Calculated properties

* Lu₂IrAgBi₂ (space group R3m, rhombohedral): GGA-PBEsol density of states within about 0.4 eV of the Fermi level 0.161 states/eV per atom